Calculated properties

La2YNi (Pnma) / PBEsol / isotropic shear modulus μ (Hill approximation) 16.16 GPa / Young's modulus (Voigt–Reuss–Hill average) 42.93 GPa / Voigt-Reuss-Hill Poisson ratio ν_VRH 0.328 / isotropic aggregate VP 3.126 km s⁻¹ / polycrystalline transverse sound velocity 1.581 km s⁻¹ / Debye temperature from elastic wave velocities 175.2 K
Ru4Zr3Sc (R-3m) / MACE-MPA-0 (machine-learned potential) / isotropic shear modulus μ (Hill approximation) 84.28 GPa / Young's modulus (Voigt–Reuss–Hill average) 218.6 GPa / elastic stiffness coefficient c11 286.2 GPa / elastic stiffness coefficient c12 115.6 GPa / elastic stiffness coefficient c13 137.3 GPa / elastic stiffness coefficient c33 262.4 GPa
Na6H2ClF3 (Cm) / SevenNet-l3i5 (machine-learned potential) / isotropic shear modulus μ (Hill approximation) 19.37 GPa / Young's modulus (Voigt–Reuss–Hill average) 47.58 GPa / max. Γ phonon freq. (computed cell) 953.8 cm^-1 / mixing energy relative to Na3HF2 and Na3HCl2 in the P-3m1 structure 37.67 meV per atom / Voigt-Reuss-Hill Poisson ratio ν_VRH 0.228 / isotropic aggregate VP 5.068 km s⁻¹
PtSn4S10 (C2/m) / SevenNet-0+D3(BJ) (machine-learned potential) / isotropic shear modulus μ (Hill approximation) 13.31 GPa / Young's modulus (Voigt–Reuss–Hill average) 34.12 GPa / Voigt-Reuss-Hill Poisson ratio ν_VRH 0.281
Cu3MnSr2As4 (P-4m2) / SevenNet-0 (machine-learned potential) (remark: not the ground state) / isotropic shear modulus μ (Hill approximation) 19.44 GPa / Young's modulus (Voigt–Reuss–Hill average) 53.23 GPa / elastic stiffness coefficient c11 88.28 GPa / elastic stiffness coefficient c12 51.85 GPa / elastic stiffness coefficient c13 56.61 GPa / elastic stiffness coefficient c33 107.9 GPa
TaMo3Ir8Co4 (Cm) / MACE-MPA-0 (machine-learned potential) / isotropic shear modulus μ (Hill approximation) 159.5 GPa / Young's modulus (Voigt–Reuss–Hill average) 409.9 GPa / max. Γ phonon freq. (computed cell) 218.8 cm^-1 / mixing energy relative to TaIr2Co and MoIr2Co in the Ama2 structure 5.878 meV per atom / Voigt-Reuss-Hill Poisson ratio ν_VRH 0.285 / isotropic aggregate VP 5.616 km s⁻¹
AgBa2O3 (Immm) / MACE-MPA-0 (machine-learned potential) / isotropic shear modulus μ (Hill approximation) 34.47 GPa / Young's modulus (Voigt–Reuss–Hill average) 89.42 GPa / Voigt-Reuss-Hill Poisson ratio ν_VRH 0.297
Cr3Ti3HfN7 (R3m) / PET-OMat-S (machine-learned potential) / isotropic shear modulus μ (Hill approximation) 147.0 GPa / Young's modulus (Voigt–Reuss–Hill average) 361.6 GPa / elastic stiffness coefficient c11 432.4 GPa / elastic stiffness coefficient c12 135.0 GPa / elastic stiffness coefficient c13 128.7 GPa / elastic stiffness coefficient c33 367.5 GPa
CoIr2Ge4 (C2/m) / SevenNet-l3i5 (machine-learned potential) / isotropic shear modulus μ (Hill approximation) 40.71 GPa / Young's modulus (Voigt–Reuss–Hill average) 109.4 GPa / Voigt-Reuss-Hill Poisson ratio ν_VRH 0.344 / isotropic aggregate VP 4.026 km s⁻¹ / polycrystalline transverse sound velocity 1.964 km s⁻¹ / Debye temperature from elastic wave velocities 258.0 K
Zr3Sc2N4 (P-3m1) / MACE-MPA-0 (machine-learned potential) (remark: doubtful: the cell is unstable against strain in DFT) / isotropic shear modulus μ (Hill approximation) 86.66 GPa / Young's modulus (Voigt–Reuss–Hill average) 222.8 GPa / elastic stiffness coefficient c11 359.3 GPa / elastic stiffness coefficient c12 95.87 GPa / elastic stiffness coefficient c13 86.00 GPa / elastic stiffness coefficient c33 309.0 GPa
Rb2AsOF5 (I4mm) / SevenNet-l3i5 (machine-learned potential) / isotropic shear modulus μ (Hill approximation) 6.43 GPa / Young's modulus (Voigt–Reuss–Hill average) 16.72 GPa / elastic stiffness coefficient c11 22.96 GPa / elastic stiffness coefficient c12 10.17 GPa / elastic stiffness coefficient c13 9.70 GPa / elastic stiffness coefficient c33 20.87 GPa
PtPd2B2 (C2) / PET-OMAD-S (machine-learned potential) / isotropic shear modulus μ (Hill approximation) 57.96 GPa / Young's modulus (Voigt–Reuss–Hill average) 159.4 GPa / max. Γ phonon freq. (computed cell) 585.6 cm^-1 / mixing energy relative to Pt3B2 and Pd3B2 in the R-3c structure -8.555 meV per atom / Voigt-Reuss-Hill Poisson ratio ν_VRH 0.375 / isotropic aggregate VP 4.901 km s⁻¹
Co2YBGe (I4mm) / MACE-MPA-0 (machine-learned potential) / isotropic shear modulus μ (Hill approximation) 71.07 GPa / Young's modulus (Voigt–Reuss–Hill average) 177.5 GPa / elastic stiffness coefficient c11 216.0 GPa / elastic stiffness coefficient c12 61.01 GPa / elastic stiffness coefficient c13 87.54 GPa / elastic stiffness coefficient c33 159.4 GPa
Pb5CdS6 (C2/m) / PBEsol / isotropic shear modulus μ (Hill approximation) 28.23 GPa / Young's modulus (Voigt–Reuss–Hill average) 73.32 GPa / max. Γ phonon freq. (computed cell) 243.3 cm^-1 / mixing energy relative to PbS and CdS in the Fm-3m structure 12.52 meV per atom / Voigt-Reuss-Hill Poisson ratio ν_VRH 0.298 / isotropic aggregate VP 3.617 km s⁻¹
Ag2CaTeSe4 (Imma) / PET-OMAD-S (machine-learned potential) / isotropic shear modulus μ (Hill approximation) 19.57 GPa / Young's modulus (Voigt–Reuss–Hill average) 52.94 GPa / Voigt-Reuss-Hill Poisson ratio ν_VRH 0.353 / isotropic aggregate VP 3.675 km s⁻¹ / polycrystalline transverse sound velocity 1.753 km s⁻¹ / Debye temperature from elastic wave velocities 207.0 K
InGaB4As6 (Cm) / PET-OMat-S (machine-learned potential) / isotropic shear modulus μ (Hill approximation) 60.54 GPa / Young's modulus (Voigt–Reuss–Hill average) 148.9 GPa / max. Γ phonon freq. (computed cell) 603.8 cm^-1 / mixing energy relative to GaB2As3 and InB2As3 in the Imm2 structure 10.35 meV per atom / Voigt-Reuss-Hill Poisson ratio ν_VRH 0.230 / theoretical Vickers hardness (Hv, empirical model) 9.141 GPa
AgPSe (Pnma) / PET-MAD-S 1.6 (machine-learned potential) / isotropic shear modulus μ (Hill approximation) 12.02 GPa / Young's modulus (Voigt–Reuss–Hill average) 33.32 GPa / Voigt-Reuss-Hill Poisson ratio ν_VRH 0.386 / isotropic aggregate VP 3.505 km s⁻¹ / polycrystalline transverse sound velocity 1.513 km s⁻¹ / Debye temperature from elastic wave velocities 179.1 K
PdV4Ta (Cmmm) / MACE-MPA-0 (machine-learned potential) / isotropic shear modulus μ (Hill approximation) 57.76 GPa / Young's modulus (Voigt–Reuss–Hill average) 154.0 GPa / max. Γ phonon freq. (computed cell) 240.4 cm^-1 / mixing energy relative to V5Pd and Ta5Pd in the Cmmm structure 21.64 meV per atom / Voigt-Reuss-Hill Poisson ratio ν_VRH 0.333 / isotropic aggregate VP 4.989 km s⁻¹
MoTa4 (I4/m) / EAM (force field) / isotropic shear modulus μ (Hill approximation) 76.43 GPa / Young's modulus (Voigt–Reuss–Hill average) 203.9 GPa / elastic stiffness coefficient c11 307.5 GPa / elastic stiffness coefficient c12 146.1 GPa / elastic stiffness coefficient c13 166.2 GPa / elastic stiffness coefficient c33 270.4 GPa
Sr3BaLiB3N6 (R-3m) / PET-OMAD-S (machine-learned potential) / isotropic shear modulus μ (Hill approximation) 51.18 GPa / Young's modulus (Voigt–Reuss–Hill average) 124.9 GPa / max. Γ phonon freq. (computed cell) 1661 cm^-1 / Voigt-Reuss-Hill Poisson ratio ν_VRH 0.220 / isotropic aggregate VP 5.854 km s⁻¹ / polycrystalline transverse sound velocity 3.506 km s⁻¹
Sn3Co2 (P6_3/mmc) / SevenNet-l3i5 (machine-learned potential) / isotropic shear modulus μ (Hill approximation) 30.97 GPa / Young's modulus (Voigt–Reuss–Hill average) 84.53 GPa / elastic stiffness coefficient c11 141.9 GPa / elastic stiffness coefficient c12 89.77 GPa / elastic stiffness coefficient c13 84.39 GPa / elastic stiffness coefficient c33 135.9 GPa
Ti5ZrHfSc (Amm2) / MACE-MPA-0 (machine-learned potential) / isotropic shear modulus μ (Hill approximation) 37.02 GPa / Young's modulus (Voigt–Reuss–Hill average) 99.37 GPa / max. Γ phonon freq. (computed cell) 194.2 cm^-1 / mixing energy relative to ScHfZr6 and ScHfTi6 in the Amm2 structure 7.263 meV per atom / Voigt-Reuss-Hill Poisson ratio ν_VRH 0.342 / isotropic aggregate VP 5.080 km s⁻¹
ZnRhIrSi (F-43m) / PET-MAD-S 1.6 (machine-learned potential) / isotropic shear modulus μ (Hill approximation) 85.81 GPa / Young's modulus (Voigt–Reuss–Hill average) 228.7 GPa / elastic stiffness coefficient c11 328.6 GPa / elastic stiffness coefficient c12 176.8 GPa / elastic stiffness coefficient c44 93.13 GPa / Voigt-Reuss-Hill Poisson ratio ν_VRH 0.332
Ga4Ag4Se7S (P1) / SevenNet-0 (machine-learned potential) / isotropic shear modulus μ (Hill approximation) 13.62 GPa / Young's modulus (Voigt–Reuss–Hill average) 37.25 GPa / max. Γ phonon freq. (computed cell) 295.0 cm^-1 / mixing energy relative to AgGaS2 and AgGaSe2 in the Pna21 structure 0.879 meV per atom / Voigt-Reuss-Hill Poisson ratio ν_VRH 0.367 / isotropic aggregate VP 3.501 km s⁻¹
Fe2Zr4As3 (Amm2) / PET-OMat-S (machine-learned potential) / isotropic shear modulus μ (Hill approximation) 73.55 GPa / Young's modulus (Voigt–Reuss–Hill average) 187.1 GPa / max. Γ phonon freq. (computed cell) 276.9 cm^-1 / Voigt-Reuss-Hill Poisson ratio ν_VRH 0.272 / isotropic aggregate VP 5.597 km s⁻¹ / polycrystalline transverse sound velocity 3.134 km s⁻¹
Mo3KTe3 (P6_3/m) / PBEsol / isotropic shear modulus μ (Hill approximation) 19.16 GPa / Young's modulus (Voigt–Reuss–Hill average) 47.71 GPa / elastic stiffness coefficient c11 34.00 GPa / elastic stiffness coefficient c12 14.47 GPa / elastic stiffness coefficient c13 14.53 GPa / elastic stiffness coefficient c33 192.5 GPa
MoWTa4 (P4/mmm) / EAM (force field) / isotropic shear modulus μ (Hill approximation) 83.91 GPa / Young's modulus (Voigt–Reuss–Hill average) 222.7 GPa / elastic stiffness coefficient c11 295.3 GPa / elastic stiffness coefficient c12 172.5 GPa / elastic stiffness coefficient c13 171.2 GPa / elastic stiffness coefficient c33 311.3 GPa
Fe3SrBa2O9 (P-3m1) / PET-OMat-S (machine-learned potential) / isotropic shear modulus μ (Hill approximation) 78.72 GPa / Young's modulus (Voigt–Reuss–Hill average) 193.6 GPa / max. Γ phonon freq. (computed cell) 465.4 cm^-1 / mixing energy relative to BaFeO3 and SrFeO3 in the Pm-3m structure 5.996 meV per atom / Voigt-Reuss-Hill Poisson ratio ν_VRH 0.230 / isotropic aggregate VP 6.176 km s⁻¹
TiPtS3Se (Cm) / r2SCAN+D3(BJ) / isotropic shear modulus μ (Hill approximation) 25.36 GPa / Young's modulus (Voigt–Reuss–Hill average) 63.44 GPa / Voigt-Reuss-Hill Poisson ratio ν_VRH 0.251
Mg8NiPd5Cu2 (P2/m) / MACE-MPA-0 (machine-learned potential) / isotropic shear modulus μ (Hill approximation) 31.27 GPa / Young's modulus (Voigt–Reuss–Hill average) 83.04 GPa / max. Γ phonon freq. (computed cell) 278.5 cm^-1 / mixing energy relative to Mg4Pd3Cu and Mg4Ni3Cu in the R-3m structure 2.995 meV per atom / Voigt-Reuss-Hill Poisson ratio ν_VRH 0.328 / isotropic aggregate VP 4.510 km s⁻¹
Au3Na2KAsP (R3m) / PBEsol / isotropic shear modulus μ (Hill approximation) 15.30 GPa / Young's modulus (Voigt–Reuss–Hill average) 40.17 GPa / max. Γ phonon freq. (computed cell) 338.2 cm^-1 / mixing energy relative to KNa2Au3As2 and KNa2Au3P2 in the R-3m structure 0.398 meV per atom / Voigt-Reuss-Hill Poisson ratio ν_VRH 0.313 / isotropic aggregate VP 2.824 km s⁻¹
Ni4Zr3Si2Ge2 (Cm) / MACE-MPA-0 (machine-learned potential) / isotropic shear modulus μ (Hill approximation) 96.21 GPa / Young's modulus (Voigt–Reuss–Hill average) 240.8 GPa / max. Γ phonon freq. (computed cell) 377.7 cm^-1 / mixing energy relative to Zr3Ni4Ge4 and Zr3Ni4Si4 in the Immm structure 3.718 meV per atom / Voigt-Reuss-Hill Poisson ratio ν_VRH 0.251 / isotropic aggregate VP 6.336 km s⁻¹